Calculated properties

Crystal  System  Functional  Remark  ¹H isotropic hyperfine parameter a [MHz]  Principal ¹H hyperfine coupling constant of least magnitude [MHz]  ¹H HFCC (intermediate-magnitude principal component) [MHz]  Largest-magnitude principal value of the ¹H hyperfine tensor [MHz]
a-InGaZnO4 (low density, 5.53 g/cc)  H atom (neighbours Ga at 1.68 Å (which has 3 O), In at 1.92 Å (4 O); nearest O at 2.67 and 2.71 Å) at an O vacancy with one H 3.2 Å away (charge 0; as H on metal; the missing O was bonded to 3 In and 1 Ga; the metals nearest to the vacant site are In at 1.9 Å, Zn at 2.1 Å, In at 2.3 Å, Ga at 3.0 Å and Ga at 3.5 Å)  HSE06 on r²SCAN geometries  not checked against measurements; a learned potential made the glass; this form is never the stable one in HSE06  6.5  5.2  5.5  8.7